| Crystal | Case | Functional | Remark | Mean segregation energy E_seg per solute atom referenced to the lowest-energy site in bulk RuAl (negative = favorable) [eV] |
|---|---|---|---|---|
| C at the asymmetric 52.2° grain boundary (3 -4 0)/(2 -11 10) (Σ75) in CsCl-type RuAl | lowest arrangement found, 1.5 solute atoms per nm² | r²SCAN | not checked against measurements | -1.50 |